VHfS2Se2, neutral vanadium vacancy in a sheet, 36-atom cell / optPBE-vdW / average DOS within approximately ±0.4 eV of the Fermi level 0.423 states/eV per atom / spin polarization ratio near the Fermi energy 27.58 % / total spin moment per cell 2.739 μ_B / largest on-site spin moment 1.224 μ_B
CrB-type ZrSi, indium substituting for silicon, 1 in 12 / DFT-LDA / average DOS within approximately ±0.4 eV of the Fermi level 0.343 states/eV per atom
CoRuMoTi3 in P4mm, no. 99 / r2SCAN meta-GGA / average DOS within approximately ±0.4 eV of the Fermi level 0.743 states/eV per atom
Nb2TiPtS8 in P3m1, no. 156, neutral platinum antisite on the sulfur site (site 5 of 8), 36-atom cell / HSE06+D3(BJ) / average DOS within approximately ±0.4 eV of the Fermi level 0.326 states/eV per atom
LaAg4Zn in F-43m, Li substituting for Ag, 1 in 16 / HSE06 hybrid DFT / average DOS within approximately ±0.4 eV of the Fermi level 0.384 states/eV per atom
LiMn3S4F2 in P-3m1, Se substituting for S (3-fold site), 1 in 12 / mBEEF / average DOS within approximately ±0.4 eV of the Fermi level 0.236 states/eV per atom / spin polarization ratio near the Fermi energy 95.23 % / total spin moment per cell 36 μ_B / largest on-site spin moment 4.372 μ_B
NbHf3O in R-3m, no. 166 / r2SCAN meta-GGA / average DOS within approximately ±0.4 eV of the Fermi level 0.573 states/eV per atom
AlAu4 in I4/m, no. 87, neutral hydrogen at an interstitial site, 25-atom cell / rMGGAC / average DOS within approximately ±0.4 eV of the Fermi level 0.246 states/eV per atom
L1₂-ordered AgPt3, rhenium substituting for silver, 1 in 8 / HISS / average DOS within approximately ±0.4 eV of the Fermi level 0.651 states/eV per atom
Mn4NbTi3 in Pmmm, no. 47, tantalum substituting for titanium (14-fold site), 1 in 12 / HSEsol / average DOS within approximately ±0.4 eV of the Fermi level 0.757 states/eV per atom
Bi2ZnPd9 in P4/mmm, no. 123 / r2SCAN meta-GGA / average DOS within approximately ±0.4 eV of the Fermi level 0.469 states/eV per atom
CaIrO3 in P6322, N substituting for O, 1 in 18 / r²SCAN+rVV10 / average DOS within approximately ±0.4 eV of the Fermi level 0.352 states/eV per atom
Pt7Cr in Fm-3m, no. 225, iron substituting for platinum (next to 12 Pt), 14.3% Fe / DFT (PBEsol) / average DOS within approximately ±0.4 eV of the Fermi level 1.039 states/eV per atom / spin polarization ratio near the Fermi energy 9.14 % / total spin moment per cell 7.145 μ_B / largest on-site spin moment 3.328 μ_B
LaCuO3 in R-3c, F substituting for O, 1 in 24 / r2SCAN meta-GGA / average DOS within approximately ±0.4 eV of the Fermi level 0.251 states/eV per atom
Ga4Zn2Ag5 in P-1, no. 2 / SOGGA / average DOS within approximately ±0.4 eV of the Fermi level 0.277 states/eV per atom
rock-salt ZrC in Fm-3m, Cd substituting for Zr, 12.5% Cd / r2SCAN meta-GGA / average DOS within approximately ±0.4 eV of the Fermi level 0.286 states/eV per atom
Hf3NbS8 in P-3m1 / rVV10 / average DOS within approximately ±0.4 eV of the Fermi level 0.240 states/eV per atom
CoNi4O8 in C2/m / DFT (PBEsol) (remark: doubtful: two programs disagree under PBEsol) / average DOS within approximately ±0.4 eV of the Fermi level 0.527 states/eV per atom / spin polarization ratio near the Fermi energy -32.30 %
Mg2Sr3 in P4/mbm, no. 127, barium substituting for strontium (4-fold site), 1 in 18 / mBEEF / average DOS within approximately ±0.4 eV of the Fermi level 0.989 states/eV per atom
RuNb2 in P-3m1, no. 164, neutral niobium vacancy (next to 3 Nb and 5 Ru), 54-atom cell / HSE06 hybrid DFT / average DOS within approximately ±0.4 eV of the Fermi level 0.440 states/eV per atom
Ni4ScAs2 in P42/mnm, no. 136, yttrium substituting for scandium, 1 in 4 / r²SCAN+rVV10 / average DOS within approximately ±0.4 eV of the Fermi level 0.702 states/eV per atom
Ti3Pt2PdZn2Al in Amm2, neutral Pt-on-Zn antisite, 27-atom cell / DFT (PBEsol) / average DOS within approximately ±0.4 eV of the Fermi level 0.702 states/eV per atom
Al3Pt2Y in P-3m1, no. 164 / DFT (PBEsol) (remark: doubtful) / average DOS within approximately ±0.4 eV of the Fermi level 0.381 states/eV per atom
MoRu2Ni in P4/mmm, Zn substituting for Ni, 1 in 8 / r2SCAN meta-GGA / average DOS within approximately ±0.4 eV of the Fermi level 0.814 states/eV per atom
Bi6SbAs3Se4 in P1, no. 1 / DFT (PBEsol) / average DOS within approximately ±0.4 eV of the Fermi level 0.322 states/eV per atom / ΔH_mix relative to Bi3Sb2Se2 (C2/m) and Bi3As2Se2 (C2/m) 4.035 meV per atom
Ni2MoW in P4/mmm, no. 123, niobium substituting for tungsten, 1 in 8 / HSE12s / average DOS within approximately ±0.4 eV of the Fermi level 0.636 states/eV per atom
AlAg2Pd3 in C2/m, no. 12, cadmium substituting for aluminum, 1 in 6 / DFT (PBEsol) / average DOS within approximately ±0.4 eV of the Fermi level 0.263 states/eV per atom
Cr3V13 in Amm2, no. 38, neutral vanadium antisite on the chromium site (next to 1 Cr and 7 V), 32-atom cell / HSE12s / average DOS within approximately ±0.4 eV of the Fermi level 1.108 states/eV per atom
Pt3IrB8 in Fmm2, no. 42 / r2SCAN meta-GGA / average DOS within approximately ±0.4 eV of the Fermi level 0.301 states/eV per atom
InCo2U2 in P4/mbm, no. 127, yttrium substituting for uranium, 1 in 12 / HSE06 hybrid DFT / average DOS within approximately ±0.4 eV of the Fermi level 0.656 states/eV per atom
FeYI in C2/m, no. 12 / r²SCAN+D3(BJ) / average DOS within approximately ±0.4 eV of the Fermi level 0.371 states/eV per atom / spin polarization ratio near the Fermi energy -43.19 % / largest on-site spin moment 1.739 μ_B
Y2Pt3CuGa4 in C222, Hf substituting for Y, 1 in 6 / r2SCAN meta-GGA / average DOS within approximately ±0.4 eV of the Fermi level 0.483 states/eV per atom